Calculated properties

| crystal | space group | method | calculated minimum direct band gap [eV] |
|---|---|---|---|
| AlGaTa2O8 | Cm | vdW-DF-cx+U | 4.458 |